HSE06 run on 4H-carborundum in P6_3mc, #186, S on the C site adjacent to vanadium on the Si site, in its lowest form at each charge (remark: not checked against measurements) finished: lowest principal elastic dipole moment at charge +1 and EF = Ev (positive sign: defect expands the lattice) = 7.5 eV, intermediate principal value of the elastic dipole tensor (positive = expansive) for charge state +1, Fermi level at the VBM = 24.6 eV, P_max(q = +1, EF = E_VBM), largest eigenvalue of the elastic dipole tensor (positive = expansion) = 24.6 eV
r²SCAN run on monoclinic hafnium(IV) oxide, Si–W complex (SiHf–WHf), in its lowest form at each charge (remark: the supercell may bias an open shell's anisotropy; not checked against measurements) finished: minimum principal component of the elastic dipole tensor for q = 0 (positive = expansive) = -19.1 eV, second-largest principal component of the elastic dipole tensor for charge state 0 (positive if the defect expands the lattice) = -0.6 eV, maximum eigenvalue of the elastic dipole tensor Pij for q = 0 (positive = expansive) = 2.1 eV
r²SCAN run on aluminium nitride, S–N complex (S(N)–N(i)), in its lowest form at each charge (remark: not checked against measurements) finished: minimum principal component of the elastic dipole tensor for q = 0 (positive = expansive) = 21.4 eV, second-largest principal component of the elastic dipole tensor for charge state 0 (positive if the defect expands the lattice) = 21.9 eV, maximum eigenvalue of the elastic dipole tensor Pij for q = 0 (positive = expansive) = 31.9 eV
r²SCAN run on theta-Al2O3 in C2/m, Ga on Al's site next to N on O's site, in its lowest form at each charge (remark: not checked against measurements) finished: lowest principal elastic dipole moment at charge -1 and EF = Ev (positive sign: defect expands the lattice) = 6.3 eV, intermediate principal value of the elastic dipole tensor (positive = expansive) for charge state -1, Fermi level at the VBM = 7.5 eV, P_max(q = -1, EF = E_VBM), largest eigenvalue of the elastic dipole tensor (positive = expansion) = 8.5 eV